{"compound": "ScRe2", "space_group": "P63/mmc", "method": "DFT (r2SCAN)", "bare intraband plasma frequency ħω_p [eV]": 4.25, "minimum Drude plasma frequency over polarization directions [eV]": 3.99, "first (lowest) plasmon energy [eV]": 17.61, "−ε′/ε″ (633 nm)": 0.11, "αs (opaque sample) [%]": 37, "visible light transmission (VLT) through a 10 nm film [%]": 16}
{"compound": "Ta2GaC", "space_group": "R-3m, rhombohedral", "method": "DFT (r2SCAN)", "bare intraband plasma frequency ħω_p [eV]": 5.37, "minimum Drude plasma frequency over polarization directions [eV]": 5.18, "first (lowest) plasmon energy [eV]": 19.71, "αs (opaque sample) [%]": 42, "visible light transmission (VLT) through a 10 nm film [%]": 28, "hyperbolic bandwidth [eV]": 0.00}
{"compound": "HfZrFeRh", "space_group": "F-43m, cubic", "method": "DFT (r2SCAN)", "bare intraband plasma frequency ħω_p [eV]": 4.66, "first (lowest) plasmon energy [eV]": 12.83, "αs (opaque sample) [%]": 43, "visible light transmission (VLT) through a 10 nm film [%]": 23, "average interband ε₂ between 800 and 2500 nm": 31}
{"compound": "Y2MgNi2", "space_group": "P4/mbm, tetragonal", "method": "DFT (r2SCAN)", "bare intraband plasma frequency ħω_p [eV]": 3.51, "first (lowest) plasmon energy [eV]": 12.49, "−ε′/ε″ (633 nm)": 0.49, "αs (opaque sample) [%]": 35, "visible light transmission (VLT) through a 10 nm film [%]": 27, "hyperbolic bandwidth [eV]": 0.00}
{"compound": "La4BiSe3", "space_group": "Pmmm, orthorhombic", "method": "r2SCAN+rVV10", "bare intraband plasma frequency ħω_p [eV]": 4.03, "minimum Drude plasma frequency over polarization directions [eV]": 3.14, "first (lowest) plasmon energy [eV]": 10.98, "αs (opaque sample) [%]": 57, "visible light transmission (VLT) through a 10 nm film [%]": 61, "hyperbolic bandwidth [eV]": 0.00}
{"compound": "La4SiAsSe2", "space_group": "P2/m", "method": "r2SCAN+rVV10", "bare intraband plasma frequency ħω_p [eV]": 3.25, "first (lowest) plasmon energy [eV]": 0.89, "width Δ(ħω) of the transparency band above the plasmon [eV]": 0.00, "αs (opaque sample) [%]": 67, "visible light transmission (VLT) through a 10 nm film [%]": 55, "hyperbolic bandwidth [eV]": 0.00}
{"compound": "Y2CoPdAl4", "space_group": "Amm2", "method": "DFT (r2SCAN)", "bare intraband plasma frequency ħω_p [eV]": 3.65, "minimum Drude plasma frequency over polarization directions [eV]": 2.85, "first (lowest) plasmon energy [eV]": 15.03, "−ε′/ε″ (633 nm)": 0.09, "αs (opaque sample) [%]": 44, "visible light transmission (VLT) through a 10 nm film [%]": 26}
{"compound": "RbTaTe3", "space_group": "P63/mmc, hexagonal", "method": "r2SCAN+rVV10", "bare intraband plasma frequency ħω_p [eV]": 1.37, "minimum Drude plasma frequency over polarization directions [eV]": 1.28, "first (lowest) plasmon energy [eV]": 14.46, "−ε′/ε″ (633 nm)": 0.14, "αs (opaque sample) [%]": 63, "visible light transmission (VLT) through a 10 nm film [%]": 61}
{"compound": "VRu6Ga5", "space_group": "Immm, orthorhombic", "method": "DFT (r2SCAN)", "bare intraband plasma frequency ħω_p [eV]": 3.98, "minimum Drude plasma frequency over polarization directions [eV]": 3.14, "first (lowest) plasmon energy [eV]": 19.69, "αs (opaque sample) [%]": 43, "visible light transmission (VLT) through a 10 nm film [%]": 21, "hyperbolic bandwidth [eV]": 0.00}
{"compound": "Sr2ScAu4Ga3", "space_group": "P-4m2, tetragonal", "method": "DFT (r2SCAN)", "bare intraband plasma frequency ħω_p [eV]": 3.70, "minimum Drude plasma frequency over polarization directions [eV]": 2.60, "first (lowest) plasmon energy [eV]": 10.53, "−ε′/ε″ (633 nm)": 0.61, "αs (opaque sample) [%]": 36, "visible light transmission (VLT) through a 10 nm film [%]": 29}
{"compound": "Zr2MoGe6", "space_group": "C222, orthorhombic", "method": "DFT (r2SCAN)", "bare intraband plasma frequency ħω_p [eV]": 3.60, "minimum Drude plasma frequency over polarization directions [eV]": 3.42, "first (lowest) plasmon energy [eV]": 18.54, "αs (opaque sample) [%]": 43, "visible light transmission (VLT) through a 10 nm film [%]": 15, "hyperbolic bandwidth [eV]": 0.00}
{"compound": "Cu4As", "space_group": "I4/m", "method": "DFT (r2SCAN)", "bare intraband plasma frequency ħω_p [eV]": 6.13, "minimum Drude plasma frequency over polarization directions [eV]": 5.48, "first (lowest) plasmon energy [eV]": 17.21, "−ε′/ε″ (633 nm)": 0.45, "αs (opaque sample) [%]": 33, "visible light transmission (VLT) through a 10 nm film [%]": 23}
{"compound": "Ca2Ag3In2", "space_group": "C2/m", "method": "DFT (r2SCAN)", "bare intraband plasma frequency ħω_p [eV]": 4.37, "minimum Drude plasma frequency over polarization directions [eV]": 2.98, "first (lowest) plasmon energy [eV]": 8.98, "−ε′/ε″ (633 nm)": 1.1, "αs (opaque sample) [%]": 29, "visible light transmission (VLT) through a 10 nm film [%]": 36}
{"compound": "ScNiB4", "space_group": "I4/mmm, tetragonal", "method": "DFT (r2SCAN)", "bare intraband plasma frequency ħω_p [eV]": 2.74, "first (lowest) plasmon energy [eV]": 21.08, "αs (opaque sample) [%]": 48, "visible light transmission (VLT) through a 10 nm film [%]": 27, "hyperbolic bandwidth [eV]": 0.00, "average interband ε₂ between 800 and 2500 nm": 30}
{"compound": "Cu3Ag", "space_group": "C2/m, monoclinic", "method": "DFT (r2SCAN)", "bare intraband plasma frequency ħω_p [eV]": 8.46, "minimum Drude plasma frequency over polarization directions [eV]": 8.41, "−ε′/ε″ (633 nm)": 1.7, "αs (opaque sample) [%]": 19, "visible light transmission (VLT) through a 10 nm film [%]": 44, "hyperbolic bandwidth [eV]": 0.00}
{"compound": "NbNi6Ga", "space_group": "P4/mmm, tetragonal", "method": "DFT (r2SCAN)", "bare intraband plasma frequency ħω_p [eV]": 2.35, "minimum Drude plasma frequency over polarization directions [eV]": 2.19, "first (lowest) plasmon energy [eV]": 16.28, "−ε′/ε″ (633 nm)": 0.34, "αs (opaque sample) [%]": 35, "visible light transmission (VLT) through a 10 nm film [%]": 15}
{"compound": "V3Mo2B6", "space_group": "Cmmm, orthorhombic", "method": "DFT (r2SCAN)", "bare intraband plasma frequency ħω_p [eV]": 4.66, "minimum Drude plasma frequency over polarization directions [eV]": 4.14, "−ε′/ε″ (633 nm)": 0.08, "αs (opaque sample) [%]": 40, "visible light transmission (VLT) through a 10 nm film [%]": 25, "hyperbolic bandwidth [eV]": 0.00}
{"compound": "HfRhPdAu", "space_group": "Pmmm, orthorhombic", "method": "DFT (r2SCAN)", "bare intraband plasma frequency ħω_p [eV]": 2.52, "first (lowest) plasmon energy [eV]": 12.66, "αs (opaque sample) [%]": 44, "visible light transmission (VLT) through a 10 nm film [%]": 9, "hyperbolic bandwidth [eV]": 0.00, "average interband ε₂ between 800 and 2500 nm": 9.9}
{"compound": "Zr2Ti5Co2Rh", "space_group": "P4/mbm, tetragonal", "method": "DFT (r2SCAN)", "bare intraband plasma frequency ħω_p [eV]": 2.47, "minimum Drude plasma frequency over polarization directions [eV]": 1.91, "first (lowest) plasmon energy [eV]": 15.17, "αs (opaque sample) [%]": 39, "visible light transmission (VLT) through a 10 nm film [%]": 18, "hyperbolic bandwidth [eV]": 0.00}
{"compound": "HfTiMoRh", "space_group": "P4mm, tetragonal", "method": "DFT (r2SCAN)", "bare intraband plasma frequency ħω_p [eV]": 4.57, "minimum Drude plasma frequency over polarization directions [eV]": 4.20, "first (lowest) plasmon energy [eV]": 12.71, "αs (opaque sample) [%]": 38, "visible light transmission (VLT) through a 10 nm film [%]": 19, "hyperbolic bandwidth [eV]": 0.00}
{"compound": "MoRhIr2", "space_group": "Amm2", "method": "DFT (r2SCAN)", "bare intraband plasma frequency ħω_p [eV]": 4.95, "minimum Drude plasma frequency over polarization directions [eV]": 4.71, "αs (opaque sample) [%]": 35, "visible light transmission (VLT) through a 10 nm film [%]": 8, "hyperbolic bandwidth [eV]": 0.00, "average interband ε₂ between 800 and 2500 nm": 52}
{"compound": "Hf2Rh2Ag", "space_group": "P4/mbm, tetragonal", "method": "DFT (r2SCAN)", "bare intraband plasma frequency ħω_p [eV]": 3.73, "minimum Drude plasma frequency over polarization directions [eV]": 3.18, "first (lowest) plasmon energy [eV]": 12.20, "αs (opaque sample) [%]": 44, "visible light transmission (VLT) through a 10 nm film [%]": 30, "hyperbolic bandwidth [eV]": 0.00}
{"compound": "Hf4SiC2", "space_group": "Cmcm", "method": "DFT (r2SCAN)", "bare intraband plasma frequency ħω_p [eV]": 3.52, "minimum Drude plasma frequency over polarization directions [eV]": 2.83, "first (lowest) plasmon energy [eV]": 19.64, "αs (opaque sample) [%]": 51, "visible light transmission (VLT) through a 10 nm film [%]": 33, "hyperbolic bandwidth [eV]": 0.00}
{"compound": "Ni2PdPtGe2", "space_group": "P4mm, tetragonal", "method": "DFT (r2SCAN)", "bare intraband plasma frequency ħω_p [eV]": 3.47, "minimum Drude plasma frequency over polarization directions [eV]": 3.13, "first (lowest) plasmon energy [eV]": 17.77, "αs (opaque sample) [%]": 44, "visible light transmission (VLT) through a 10 nm film [%]": 25, "hyperbolic bandwidth [eV]": 0.00}
{"compound": "Hf12Al3Sn", "space_group": "P4/mmm", "method": "DFT (r2SCAN)", "bare intraband plasma frequency ħω_p [eV]": 2.96, "minimum Drude plasma frequency over polarization directions [eV]": 2.64, "first (lowest) plasmon energy [eV]": 16.87, "−ε′/ε″ (633 nm)": 0.01, "αs (opaque sample) [%]": 39, "visible light transmission (VLT) through a 10 nm film [%]": 19}
{"compound": "Zr5NbZn4", "space_group": "P4/mmm, tetragonal", "method": "DFT (r2SCAN)", "bare intraband plasma frequency ħω_p [eV]": 3.38, "minimum Drude plasma frequency over polarization directions [eV]": 2.08, "first (lowest) plasmon energy [eV]": 15.89, "αs (opaque sample) [%]": 43, "visible light transmission (VLT) through a 10 nm film [%]": 20, "hyperbolic bandwidth [eV]": 0.00}
{"compound": "SrZn2In2", "space_group": "I4/mmm", "method": "DFT (r2SCAN)", "bare intraband plasma frequency ħω_p [eV]": 6.20, "minimum Drude plasma frequency over polarization directions [eV]": 5.81, "first (lowest) plasmon energy [eV]": 11.28, "−ε′/ε″ (633 nm)": 0.45, "αs (opaque sample) [%]": 36, "visible light transmission (VLT) through a 10 nm film [%]": 26}
{"compound": "ZrCo3B", "space_group": "Pm-3m, cubic", "method": "DFT (r2SCAN)", "bare intraband plasma frequency ħω_p [eV]": 1.59, "first (lowest) plasmon energy [eV]": 15.16, "αs (opaque sample) [%]": 46, "visible light transmission (VLT) through a 10 nm film [%]": 18, "average interband ε₂ between 800 and 2500 nm": 33}
{"compound": "Ca3YSn12", "space_group": "P4/mmm, tetragonal", "method": "DFT (r2SCAN)", "bare intraband plasma frequency ħω_p [eV]": 5.09, "first (lowest) plasmon energy [eV]": 13.42, "−ε′/ε″ (633 nm)": 1.4, "αs (opaque sample) [%]": 19, "visible light transmission (VLT) through a 10 nm film [%]": 18, "hyperbolic bandwidth [eV]": 0.00}
{"compound": "MgHfSb", "space_group": "P4/nmm, tetragonal", "method": "DFT (r2SCAN)", "bare intraband plasma frequency ħω_p [eV]": 3.18, "minimum Drude plasma frequency over polarization directions [eV]": 1.08, "first (lowest) plasmon energy [eV]": 16.56, "αs (opaque sample) [%]": 57, "visible light transmission (VLT) through a 10 nm film [%]": 24, "hyperbolic bandwidth [eV]": 0.41}
{"compound": "NiRhZnIn", "space_group": "Pmmm", "method": "DFT (r2SCAN)", "bare intraband plasma frequency ħω_p [eV]": 4.69, "minimum Drude plasma frequency over polarization directions [eV]": 4.06, "first (lowest) plasmon energy [eV]": 12.89, "−ε′/ε″ (633 nm)": 0.26, "αs (opaque sample) [%]": 40, "visible light transmission (VLT) through a 10 nm film [%]": 31}
{"compound": "Sc4InAlN2", "space_group": "P-6m2, hexagonal", "method": "DFT (r2SCAN)", "bare intraband plasma frequency ħω_p [eV]": 4.06, "minimum Drude plasma frequency over polarization directions [eV]": 1.36, "first (lowest) plasmon energy [eV]": 13.12, "αs (opaque sample) [%]": 48, "visible light transmission (VLT) through a 10 nm film [%]": 33, "hyperbolic bandwidth [eV]": 0.03}